Relaxed structures from a DFT study of a Si vacancy near the interface of SiO2 on 4H-SiC(1-100)

They can include metastable forms and reference structures, such as a clean host or a free molecule. Learned potentials proposed many of the starting structures, and made any amorphous part.

A periodic cell (C80H4O69Si111, charge -1, net moment 3 μB), relaxed in r2SCAN:
264
Lattice="12.3112 0 0 0 10.0772 0 -0.1149 0.7693 25.09" pbc="T T T"
Si 7.634 5.153 0.209
Si 4.535 5.255 0.174
C 7.768 7.058 0.218
C 1.495 7.152 0.246
C 4.612 7.17 0.163
H 3.022 9.998 0.189
Si 1.488 5.258 0.297
Si 10.757 5.122 0.363
C 10.749 7.012 0.386
Si -0.006 2.621 1.142
Si 6.098 2.681 1.147
Si 3.027 2.755 1.103
C 0.003 4.497 1.133
C 9.161 4.527 1.145
C 3.04 4.641 1.146
C 6.08 4.564 1.062
Si 6.165 7.759 1.065
Si 9.195 2.683 1.236
Si 3.059 7.726 1.153
Si 9.224 7.745 1.21
Si 12.289 7.722 1.21
C 3.046 9.595 1.211
C 6.17 9.643 1.169
C 9.196 9.641 1.19
C 12.236 9.604 1.203
Si 4.589 0.191 2.029
C 1.535 2.037 1.994
C 4.551 2.089 2.003
Si 1.501 0.151 2.063
Si 7.668 0.182 2.098
Si 10.733 0.173 2.105
C 7.638 2.077 2.073
C 10.754 2.067 2.074
Si 2.944 5.163 2.945
Si 6.094 5.213 2.887
Si 9.205 5.206 2.933
C 3.062 7.097 2.928
C 6.151 7.112 2.864
Si 0.099 5.103 2.957
C 9.214 7.103 2.961
C 12.289 7.059 2.96
Si 1.516 2.819 3.733
Si 4.549 2.715 3.799
Si 7.653 2.709 3.831
Si 10.766 2.707 3.837
C 4.566 4.598 3.805
C 7.647 4.596 3.806
C 10.755 4.588 3.817
Si 4.593 7.744 3.779
Si 7.667 7.734 3.814
Si 10.766 7.722 3.835
C 4.59 9.639 3.811
Si 1.518 7.634 3.855
C 1.502 9.569 3.855
C 7.67 9.623 3.854
C 10.745 9.617 3.861
Si -0.014 0.185 4.724
Si 3.032 0.186 4.699
Si 6.118 0.193 4.705
Si 9.212 0.188 4.731
C -0.005 2.086 4.705
C 3.02 2.087 4.692
C 6.107 2.085 4.686
C 9.207 2.084 4.714
Si 4.516 5.249 5.56
Si 7.659 5.235 5.581
Si 10.812 5.245 5.574
C 4.592 7.137 5.577
C 7.667 7.128 5.598
C 10.753 7.128 5.617
C 1.512 6.92 5.706
C 1.504 5.38 6.045
Si 6.107 2.722 6.446
Si 0.017 2.758 6.45
Si 2.988 2.756 6.437
Si 9.222 2.724 6.478
C 6.08 4.61 6.46
C 9.244 4.612 6.478
C 0.139 4.694 6.462
C 2.868 4.694 6.459
Si -0.026 7.724 6.521
Si 3.052 7.723 6.5
Si 6.127 7.758 6.471
Si 9.213 7.755 6.489
C -0.017 9.618 6.501
C 3.031 9.618 6.482
C 6.123 9.649 6.484
C 9.218 9.648 6.508
C 4.554 2.121 7.31
C 7.662 2.102 7.344
Si 4.569 10.281 7.342
C 1.496 2.086 7.368
C 10.78 2.131 7.38
Si 1.505 10.269 7.375
Si 7.67 10.283 7.363
Si 10.767 10.288 7.383
Si 6.11 5.241 8.224
C 6.139 7.134 8.248
Si 3.03 5.247 8.288
Si 9.217 5.244 8.253
Si -0.03 5.251 8.289
C 3.062 7.134 8.299
C 9.211 7.138 8.272
C 12.27 7.136 8.317
Si 1.485 2.712 9.129
Si 4.582 2.725 9.068
Si 7.661 2.727 9.108
C 7.653 4.615 9.087
Si 4.621 7.753 9.147
Si 7.673 7.766 9.147
C 4.592 9.64 9.121
C 7.678 9.652 9.143
Si 10.757 2.734 9.175
C 1.487 4.602 9.175
C 4.598 4.611 9.163
C 10.733 4.623 9.208
Si 1.512 7.764 9.166
Si 10.727 7.77 9.189
C 1.499 9.648 9.167
C 10.756 9.661 9.175
C 3.05 2.065 9.92
C 6.104 2.09 9.95
C 9.196 2.099 10.013
Si 3.058 10.246 10.011
Si 6.126 10.284 9.988
Si 9.214 10.293 10.04
C -0.017 2.115 10.116
Si -0.026 10.29 10.087
Si 7.646 5.252 10.833
Si 1.481 5.252 10.931
C 1.516 7.143 10.949
C 4.663 7.132 10.938
C 7.678 7.151 10.939
Si 4.642 5.238 10.976
Si 10.719 5.276 11.015
C 10.709 7.169 11.003
Si 3.034 2.717 11.613
Si 6.065 2.694 11.701
Si 9.207 2.703 11.784
C 3.033 4.604 11.756
C 9.119 4.579 11.768
Si 3.11 7.714 11.784
Si -0.034 7.78 11.819
Si 6.172 7.819 11.832
C 3.073 9.586 11.801
C 6.136 9.693 11.761
C 9.218 9.711 11.838
Si -0.019 2.771 11.93
C 6.205 4.566 11.85
C -0.05 4.666 11.939
Si 9.172 7.833 11.877
C -0.023 9.644 11.891
C 4.516 2.107 12.591
C 7.601 2.133 12.623
C 1.61 2.066 12.655
C 10.728 2.104 12.719
Si 1.566 10.238 12.692
Si 4.592 10.294 12.653
Si 7.646 10.346 12.669
Si 10.756 10.308 12.792
O 8.695 4.963 13.142
O 3.283 6.942 13.242
O 12.233 7.122 13.326
Si 7.152 4.465 13.511
Si 2.989 5.35 13.458
O 6.379 7.515 13.466
O 8.97 7.582 13.515
Si 0.077 5.522 13.621
H 10.652 2.498 13.742
O 7.309 2.853 13.879
O 2.124 2.535 13.958
Si 3.769 2.788 14.124
H 4.63 9.84 14.059
O 1.56 5.263 14.203
O 1.719 9.732 14.227
O 7.606 9.741 14.19
O 4.003 4.416 14.336
Si 7.651 8.111 14.338
O 10.813 9.838 14.368
O 11.378 5.104 14.811
O 6.644 5.137 14.857
O 4.21 2.084 15.486
O 2.79 7.751 15.747
Si 1.756 9.009 15.667
O 7.644 7.83 15.934
Si 11.181 9.417 15.893
O 0.232 8.527 15.965
Si 11.333 4.694 16.374
Si 6.111 5.172 16.378
O 11.013 3.108 16.463
O 5.079 6.423 16.457
O 9.953 8.678 16.609
O 11.511 0.625 16.799
Si 3.989 7.539 16.832
O 2.278 10.106 16.757
Si 4.199 2.848 16.914
O 5.487 3.797 16.96
O 2.954 3.867 17.076
O 0.452 4.939 17.136
O 10.129 5.467 17.106
O 4.626 9.04 17.092
Si 8.5 8.358 17.246
O 7.428 5.274 17.261
Si 11.695 2.042 17.473
O 0.937 2.43 17.705
Si 3.588 10.16 17.725
Si 1.536 3.933 17.83
O 4.171 1.584 17.935
Si 8.797 5.539 18.025
O 7.775 9.645 17.971
O 3.259 7.114 18.22
O 8.666 7.149 18.351
O 11.036 2.144 18.935
O 8.887 4.366 19.159
O 3.192 9.602 19.196
O 1.825 4.334 19.363
Si 8.024 10.201 19.514
Si 3.341 8.021 19.566
O 9.597 9.787 19.626
O 7.897 1.785 19.793
O 4.825 7.781 20.145
Si 8.565 3.25 20.331
O 11.703 8.158 20.345
Si 11.291 2.162 20.539
O 2.09 7.61 20.472
O 7.02 9.31 20.482
Si 10.68 9.37 20.754
Si 1.226 4.338 20.868
O 0.218 3.079 21.003
O 0.399 5.731 21.041
O 11.543 10.719 21.046
O 9.917 2.798 21.105
Si 0.616 7.339 21.075
Si 6.113 8.062 21.083
O 6.93 6.665 21.243
O 7.783 4.176 21.444
O 2.466 4.142 21.919
O 9.686 8.969 21.952
Si 7.804 5.645 22.175
O 9.244 6.428 22.331
O 5.488 8.334 22.537
O 0.619 7.882 22.579
Si 9.387 7.882 23.081
O 2.935 8.941 23.12
Si 2.768 4.498 23.478
Si 4.47 8.912 23.634
O 4.125 5.403 23.735
O 7.329 5.463 23.724
Si 1.406 8.764 23.666
O 0.763 10.274 23.686
O 4.963 10.479 23.747
O 10.486 0.837 23.895
O 7.644 0.882 23.866
O 1.48 5.418 23.866
O 8.007 8.224 23.909
H 10.65 5.491 24.033
O 10.665 8.108 24.056
O 2.874 3.236 24.533
Si 11.978 1.001 24.575
Si 6.17 1.104 24.568
Si 9.069 1.188 24.614
O -0.107 2.62 24.749
O 5.964 2.715 24.753
O 9.081 2.811 24.821

A periodic cell (C80H4O69Si111, charge -1, net moment 3 μB), relaxed in r2SCAN:
264
Lattice="12.3112 0 0 0 10.0772 0 -0.1149 0.7693 25.09" pbc="T T T"
Si 7.631 5.17 0.203
Si 4.521 5.288 0.222
C 7.771 7.073 0.218
C 4.609 7.196 0.177
H 3.037 10.02 0.187
C 1.497 7.183 0.26
Si 10.778 5.151 0.406
Si 1.482 5.297 0.362
C 10.76 7.04 0.4
Si 6.101 2.694 1.147
C 9.162 4.544 1.141
C 6.08 4.579 1.066
Si 6.169 7.775 1.072
Si -0.005 2.655 1.187
Si 9.194 2.7 1.235
Si 3.029 2.788 1.153
C 0.016 4.542 1.249
C 3.021 4.679 1.246
Si 3.052 7.762 1.172
Si 9.226 7.76 1.216
Si 12.301 7.759 1.229
C 3.047 9.632 1.214
C 12.245 9.64 1.212
C 6.175 9.658 1.169
C 9.201 9.656 1.189
Si 4.597 0.204 2.035
C 1.536 2.095 2.05
C 4.559 2.103 2.012
Si 1.508 0.197 2.065
Si 7.672 0.192 2.099
Si 10.733 0.186 2.111
C 7.64 2.089 2.071
C 10.748 2.082 2.08
Si 6.113 5.224 2.89
Si 9.189 5.219 2.931
C 3.047 7.141 2.947
C 6.154 7.121 2.864
Si -0.001 5.215 3.041
Si 3.028 5.265 3.031
C -0.004 7.102 2.978
C 9.217 7.113 2.961
Si 1.517 2.701 3.844
Si 4.575 2.713 3.806
Si 7.657 2.708 3.834
Si 10.747 2.707 3.842
C 4.592 4.6 3.811
C 7.649 4.596 3.806
C 10.729 4.59 3.825
Si 7.67 7.738 3.822
Si 4.594 7.751 3.8
C 4.599 9.642 3.81
C 1.506 9.669 3.832
Si 10.769 7.73 3.857
C 7.674 9.627 3.851
C 10.743 9.621 3.861
Si 1.522 7.773 3.978
C 1.514 4.606 4.057
Si 3.049 0.19 4.704
Si 6.125 0.187 4.71
Si 9.211 0.182 4.737
Si 12.288 0.188 4.728
C 3.054 2.079 4.699
C 6.117 2.082 4.691
C 9.204 2.08 4.717
C 12.28 2.079 4.709
C 1.508 4.791 5.619
Si 4.527 5.241 5.571
Si 7.661 5.235 5.585
Si 10.804 5.237 5.586
C 4.582 7.124 5.577
C 7.67 7.123 5.596
C 10.768 7.115 5.619
C 0.138 4.601 6.393
C 2.875 4.602 6.393
Si 0.089 7.764 6.434
Si 2.934 7.76 6.408
Si -0.016 2.699 6.473
Si 3.026 2.698 6.461
Si 6.119 2.711 6.455
Si 9.217 2.712 6.487
C 6.089 4.597 6.456
C 9.239 4.599 6.475
Si 6.115 7.741 6.469
Si 9.229 7.74 6.488
C 6.129 9.633 6.479
C 9.218 9.632 6.504
C -0.027 9.662 6.497
C 3.043 9.661 6.476
C 4.585 2.087 7.32
C 7.665 2.084 7.344
Si 4.58 10.26 7.344
C 1.498 2.075 7.363
C 10.755 2.099 7.389
Si 1.508 10.264 7.368
Si 7.672 10.263 7.362
Si 10.761 10.268 7.386
Si 0.001 5.239 8.222
Si 3.003 5.235 8.223
Si 6.111 5.229 8.217
Si 9.219 5.232 8.246
C 3.052 7.116 8.248
C 6.142 7.118 8.24
C -0.03 7.118 8.269
C 9.212 7.123 8.265
Si 1.487 2.699 9.12
Si 4.586 2.71 9.064
Si 7.663 2.711 9.109
C 1.489 4.586 9.147
C 4.581 4.597 9.121
C 7.655 4.598 9.078
Si 1.513 7.74 9.128
Si 4.606 7.728 9.113
Si 7.675 7.75 9.14
C 4.592 9.616 9.114
C 7.68 9.636 9.14
Si 10.758 2.72 9.169
C 10.753 4.609 9.165
Si 10.745 7.745 9.157
C 1.501 9.628 9.151
C 10.76 9.638 9.169
C 3.052 2.047 9.909
C 6.105 2.074 9.947
C 9.199 2.083 10.009
Si 3.058 10.226 9.997
Si 6.124 10.264 9.982
Si 9.22 10.274 10.035
C -0.015 2.099 10.104
Si -0.021 10.27 10.074
Si 7.646 5.238 10.82
Si 1.482 5.241 10.904
Si 4.634 5.226 10.946
C 1.518 7.13 10.925
C 4.661 7.117 10.917
C 7.68 7.135 10.931
Si 10.73 5.263 10.985
C 10.713 7.153 10.984
Si 3.034 2.7 11.601
Si 6.065 2.679 11.696
C 3.032 4.589 11.735
C 9.124 4.563 11.743
Si 9.21 2.688 11.777
C 6.201 4.553 11.83
Si 3.108 7.698 11.763
Si -0.03 7.764 11.799
Si 6.17 7.801 11.819
C 3.073 9.57 11.789
C 6.137 9.678 11.755
C 9.221 9.695 11.832
Si -0.017 2.756 11.917
C -0.047 4.651 11.919
Si 9.178 7.816 11.866
C -0.02 9.627 11.88
C 1.61 2.05 12.643
C 4.516 2.092 12.585
C 7.603 2.122 12.616
Si 4.591 10.277 12.643
C 10.732 2.09 12.709
Si 1.568 10.221 12.68
Si 7.647 10.332 12.661
Si 10.761 10.293 12.783
O 8.7 4.955 13.119
O 3.281 6.929 13.225
O 12.237 7.108 13.309
Si 2.99 5.337 13.437
Si 7.154 4.458 13.491
O 6.381 7.502 13.456
O 8.974 7.569 13.507
Si 0.08 5.509 13.603
H 10.659 2.484 13.733
O 2.121 2.521 13.947
O 7.311 2.848 13.869
Si 3.765 2.777 14.114
H 4.627 9.825 14.051
O 1.563 5.247 14.185
O 1.724 9.719 14.219
O 7.608 9.73 14.183
O 4.002 4.405 14.321
Si 7.654 8.1 14.326
O 10.822 9.835 14.365
O 6.65 5.132 14.84
O 11.391 5.096 14.807
O 4.196 2.08 15.484
O 2.794 7.739 15.744
Si 1.763 8.999 15.658
O 7.65 7.826 15.926
Si 11.19 9.416 15.889
O 0.237 8.522 15.963
Si 11.35 4.691 16.37
Si 6.12 5.162 16.361
O 11.034 3.103 16.462
O 5.085 6.411 16.452
O 9.958 8.684 16.61
O 2.286 10.097 16.749
O 11.527 0.62 16.802
Si 3.995 7.527 16.827
Si 4.206 2.842 16.91
O 5.5 3.785 16.943
O 2.97 3.868 17.104
O 0.465 4.936 17.143
O 10.143 5.461 17.104
O 4.633 9.027 17.086
O 7.439 5.265 17.244
Si 8.504 8.357 17.237
Si 11.711 2.038 17.475
O 0.95 2.429 17.722
Si 3.597 10.151 17.714
Si 1.547 3.934 17.847
O 4.185 1.574 17.928
Si 8.804 5.536 18.012
O 7.779 9.642 17.97
O 3.269 7.104 18.22
O 8.67 7.146 18.341
O 11.045 2.146 18.936
O 8.888 4.369 19.155
O 3.201 9.596 19.188
O 1.823 4.34 19.386
Si 8.024 10.205 19.509
Si 3.349 8.017 19.561
O 9.598 9.795 19.632
O 7.896 1.791 19.789
O 4.831 7.776 20.15
Si 8.564 3.255 20.326
O 11.71 8.17 20.35
Si 11.29 2.167 20.54
O 2.098 7.611 20.474
O 7.018 9.321 20.483
Si 10.682 9.378 20.756
Si 1.214 4.351 20.887
O 0.209 3.09 21.02
O 11.544 0.649 21.054
O 9.913 2.8 21.103
O 0.395 5.747 21.062
Si 0.623 7.355 21.082
Si 6.117 8.07 21.085
O 6.952 6.682 21.248
O 7.789 4.185 21.444
O 2.434 4.166 21.969
O 9.691 8.969 21.955
Si 7.813 5.652 22.18
O 9.258 6.421 22.367
O 5.487 8.335 22.541
O 0.629 7.906 22.585
Si 9.394 7.889 23.091
O 2.939 8.962 23.13
Si 2.728 4.52 23.527
Si 4.475 8.923 23.639
O 7.315 5.472 23.723
Si 1.41 8.791 23.674
O 0.773 10.307 23.701
O 4.974 10.489 23.745
O 4.072 5.436 23.796
O 7.653 0.9 23.867
O 10.503 0.874 23.902
O 1.439 5.422 23.946
O 8.01 8.24 23.91
H 10.76 5.49 24.09
O 10.669 8.121 24.066
Si 11.991 1.039 24.59
Si 6.177 1.116 24.568
Si 9.077 1.207 24.615
O 2.857 3.269 24.59
O -0.086 2.661 24.788
O 5.963 2.727 24.753
O 9.085 2.831 24.82

A periodic cell (C80H4O69Si111, charge +2), relaxed in HSE06:
264
Lattice="12.3112 0 0 0 10.0772 0 -0.1149 0.7693 25.09" pbc="T T T"
Si 7.657 5.179 0.195
Si 4.551 5.297 0.187
C 7.796 7.082 0.212
C 4.635 7.207 0.163
H 3.048 10.059 0.189
C 1.516 7.2 0.257
Si 10.799 5.161 0.419
Si 1.501 5.315 0.354
C 10.773 7.05 0.391
Si 6.124 2.703 1.141
Si 3.049 2.799 1.148
C 6.103 4.588 1.063
Si 3.087 7.789 1.116
Si 6.196 7.783 1.053
Si 0.013 2.669 1.21
Si 9.212 2.706 1.248
C 9.191 4.552 1.169
C 3.049 4.69 1.227
Si -0.002 7.782 1.189
Si 9.242 7.767 1.212
C 3.064 9.658 1.211
C 6.194 9.666 1.17
C 9.22 9.663 1.201
C 12.266 9.661 1.225
C 0.042 4.559 1.282
Si 4.623 0.219 2.018
C 4.577 2.116 2.011
Si 1.525 0.212 2.068
Si 7.689 0.198 2.095
Si 10.745 0.193 2.11
C 1.554 2.127 2.098
C 7.656 2.095 2.08
C 10.767 2.089 2.104
Si 6.152 5.228 2.864
Si 9.21 5.223 2.942
C 6.179 7.126 2.859
C 3.095 7.163 2.911
Si 0.023 5.251 3.039
Si 3.123 5.299 2.952
C -0.003 7.126 2.961
C 9.238 7.114 2.971
Si 4.602 2.711 3.79
Si 7.67 2.708 3.831
Si 10.752 2.7 3.849
C 4.623 4.609 3.802
C 7.672 4.598 3.815
Si 1.547 7.731 3.804
Si 7.687 7.744 3.817
Si 10.771 7.734 3.845
Si 4.641 7.779 3.774
C 1.525 9.623 3.848
C 4.619 9.657 3.804
Si 1.557 2.748 3.877
C 10.782 4.585 3.883
C 7.688 9.629 3.854
C 10.757 9.624 3.876
C 1.582 4.709 4.081
Si -0.008 0.167 4.73
Si 3.073 0.182 4.695
Si 6.144 0.196 4.707
Si 9.215 0.179 4.739
C -0.011 2.109 4.734
C 3.072 2.076 4.695
C 6.129 2.088 4.691
C 9.213 2.078 4.728
C 1.924 5.38 5.383
Si 4.625 5.267 5.537
Si 7.649 5.231 5.584
Si 10.687 5.199 5.638
C 1.625 6.88 5.554
C 4.632 7.14 5.562
C 7.685 7.117 5.595
C 10.777 7.072 5.626
C 2.888 4.704 6.331
Si 3.011 2.743 6.419
Si 12.229 2.622 6.506
Si 6.111 2.703 6.452
Si 9.183 2.683 6.497
C 6.098 4.593 6.462
C 9.181 4.572 6.509
Si 0.013 7.649 6.485
Si 3.095 7.722 6.484
Si 9.214 7.73 6.505
Si 6.153 7.759 6.478
C 0.002 9.566 6.483
C 3.039 9.615 6.463
C 6.131 9.644 6.478
C 9.22 9.618 6.504
C 1.479 2.109 7.339
C 4.547 2.111 7.298
Si 4.578 10.269 7.344
C 7.644 2.074 7.352
C 10.728 2.063 7.405
Si 1.51 10.245 7.367
Si 10.757 10.214 7.396
Si 7.668 10.258 7.376
Si 6.094 5.231 8.226
Si 2.999 5.262 8.217
C 6.134 7.12 8.236
Si 9.165 5.221 8.28
Si 12.193 5.214 8.343
C 3.053 7.133 8.261
C 9.197 7.109 8.269
C 12.268 7.08 8.266
Si 1.468 2.684 9.127
Si 4.562 2.71 9.061
Si 7.638 2.702 9.122
C 1.454 4.574 9.083
C 4.551 4.6 9.101
C 7.618 4.59 9.091
Si 1.509 7.742 9.149
Si 4.618 7.741 9.14
C 1.486 9.629 9.14
C 4.582 9.624 9.103
C 7.669 9.63 9.138
Si 10.726 2.686 9.204
C 10.682 4.58 9.211
Si 7.659 7.747 9.156
Si 10.708 7.734 9.186
C 10.752 9.62 9.17
C 3.03 2.043 9.892
C 6.078 2.072 9.934
C 9.171 2.069 10.015
Si 3.049 10.224 10.004
Si 6.112 10.266 9.985
Si 9.201 10.263 10.047
C -0.032 2.089 10.098
Si -0.034 10.26 10.091
Si 7.616 5.232 10.84
Si 1.449 5.236 10.902
Si 4.612 5.221 10.946
C 1.498 7.122 10.909
C 4.649 7.114 10.909
C 7.663 7.129 10.927
Si 10.688 5.251 11.036
C 10.694 7.141 10.98
Si 3.013 2.691 11.598
Si 6.039 2.672 11.695
C 3.001 4.582 11.699
C 6.12 9.676 11.742
Si 9.185 2.677 11.793
C 6.168 4.546 11.821
C 9.086 4.556 11.772
Si 3.095 7.695 11.758
Si -0.049 7.758 11.803
Si 6.159 7.804 11.827
C 3.057 9.564 11.774
C 9.207 9.691 11.827
Si -0.032 2.743 11.925
C 12.243 4.641 11.908
Si 9.152 7.817 11.872
C -0.032 9.619 11.876
C 1.596 2.043 12.641
C 4.49 2.086 12.567
C 7.575 2.118 12.614
Si 4.575 10.276 12.638
C 10.715 2.082 12.704
Si 1.558 10.213 12.693
Si 7.628 10.328 12.66
Si 10.746 10.286 12.797
O 8.652 4.941 13.114
O 3.262 6.916 13.198
O 12.216 7.089 13.291
Si 2.967 5.329 13.421
O 6.371 7.505 13.445
Si 7.112 4.446 13.505
O 8.952 7.561 13.492
Si 0.059 5.499 13.616
H 10.652 2.472 13.73
O 7.271 2.832 13.843
O 2.104 2.527 13.912
H 4.615 9.822 14.04
Si 3.745 2.773 14.112
O 1.547 5.238 14.16
O 1.736 9.701 14.21
O 7.592 9.723 14.166
O 3.988 4.398 14.271
Si 7.641 8.097 14.333
O 10.815 9.825 14.358
O 6.601 5.122 14.832
O 11.375 5.074 14.801
O 4.183 2.087 15.471
O 2.791 7.729 15.74
Si 1.764 8.99 15.668
O 7.645 7.831 15.919
O 0.233 8.523 15.94
Si 11.184 9.411 15.895
Si 11.342 4.673 16.378
Si 6.105 5.157 16.374
O 11.029 3.089 16.452
O 5.074 6.402 16.454
O 9.95 8.674 16.592
O 2.289 10.087 16.746
O 11.518 0.617 16.791
Si 3.987 7.519 16.832
Si 4.201 2.833 16.915
O 5.491 3.776 16.939
O 2.962 3.851 17.101
O 0.462 4.922 17.127
O 10.138 5.444 17.102
O 4.628 9.017 17.076
O 7.444 5.256 17.212
Si 8.503 8.353 17.238
Si 11.706 2.031 17.472
O 0.942 2.422 17.713
Si 3.601 10.139 17.712
Si 1.539 3.922 17.842
O 4.192 1.559 17.913
Si 8.796 5.526 18.002
O 7.787 9.638 17.967
O 3.265 7.104 18.224
O 8.663 7.133 18.325
O 11.045 2.139 18.932
O 8.86 4.369 19.151
O 3.214 9.593 19.187
O 1.807 4.334 19.38
Si 8.02 10.209 19.502
Si 3.353 8.017 19.561
O 9.588 9.789 19.645
O 7.888 1.788 19.789
O 4.827 7.764 20.163
Si 8.554 3.252 20.315
O 11.713 8.181 20.366
Si 11.282 2.174 20.532
O 2.103 7.629 20.482
O 7.017 9.319 20.473
Si 10.682 9.389 20.756
Si 1.203 4.35 20.875
O 0.193 3.101 21.027
O 11.533 0.661 21.062
O 9.905 2.805 21.091
O 0.41 5.758 21.074
Si 0.631 7.363 21.073
Si 6.125 8.071 21.066
O 6.962 6.691 21.27
O 7.793 4.185 21.451
O 2.42 4.158 21.974
O 9.707 8.976 21.974
Si 7.82 5.646 22.173
O 9.262 6.416 22.4
O 5.511 8.355 22.535
O 0.646 7.912 22.589
Si 9.4 7.89 23.085
O 2.957 8.992 23.148
Si 2.728 4.514 23.513
Si 1.425 8.81 23.649
Si 4.5 8.946 23.61
O 7.337 5.469 23.736
O 0.796 10.324 23.725
O 4.075 5.426 23.795
O 4.992 10.507 23.758
O 7.678 0.917 23.885
O 10.529 0.89 23.93
O 8.035 8.256 23.941
O 1.447 5.416 23.967
H 10.792 5.477 24.113
O 10.671 8.107 24.08
Si 6.199 1.131 24.559
Si 12.014 1.065 24.591
Si 9.099 1.223 24.618
O 2.858 3.277 24.606
O -0.058 2.679 24.826
O 5.982 2.737 24.762
O 9.113 2.841 24.844
